First-principles data

Calculations on Cu substituting for Pd in MgPd3Au3 in P63/m (1 in 12) with r2SCAN+SOC (remark: doubtful: it includes the strain energy of another functional's geometry) yield a substitution energy E_sub of 0.38 eV.

Calculations on As on the Si site (As_Si) in tetragonal Co2ZrSi2 in No. 139 (1 in 10) with OFR2 (remark: doubtful: it includes the strain energy of another functional's geometry) yield a substitution energy E_sub of 0.53 eV.

Calculations on Be substituting for Zn in Cu2ZnSnS4 in I-4 (1 in 4) with r²SCAN (remark: doubtful) yield a substitution energy E_sub of -0.30 eV.

Calculations on Fe on the Mn site (Fe_Mn) in tetragonal YMnCrSi2 in No. 119 (1 in 5) with GGA-PBEsol (remark: doubtful) yield a substitution energy E_sub of -0.47 eV.

Calculations on Al on the Ge site (Al_Ge) (4-fold site) in orthorhombic Ca2Pd4SnGe3 in No. 21 (1 in 9) with LDA (remark: doubtful: it includes the strain energy of another functional's geometry) yield a substitution energy E_sub of -0.55 eV.

With LDA, we obtain for As on the P site (As_P) in monoclinic W3P in No. 5 (1 in 8) (remark: doubtful: it includes the strain energy of another functional's geometry) a substitution energy E_sub of 1.66 eV.

Calculations on Cu substituting for Ag (next to 10 Ag and 2 Sn) in Ag5Sn in R32 (1 in 20) with HSE06 yield a substitution energy E_sub of 0.25 eV.

Calculations on Cr substituting for Fe in Li2FeBr4 in Cmmm (1 in 4) with GGA-PBEsol yield a substitution energy E_sub of -0.59 eV.

Calculations on F on the O site (F_O) (site 4 of 6) in orthorhombic zirconium tungstate (ZrW2O8) in No. 31 (1 in 32) with GGA-PBEsol yield a substitution energy E_sub of 0.01 eV.

With HSE06, we obtain for In substituting for Cd in CdHg2SeTe2 in C2 (1 in 4) (remark: doubtful: it includes the strain energy of another functional's geometry) a substitution energy E_sub of 0.74 eV.

Calculations on N on the O site (N_O) (site 2 of 3) in monoclinic Sr2TiPbO6 in No. 14 (1 in 24) with r²SCAN yield a substitution energy E_sub of 5.06 eV.

With BEEF-vdW, we obtain for Pb substituting for Sn in Fe2CoSn in F-43m (1 in 8) (remark: doubtful: it includes the strain energy of another functional's geometry) a substitution energy E_sub of 1.47 eV.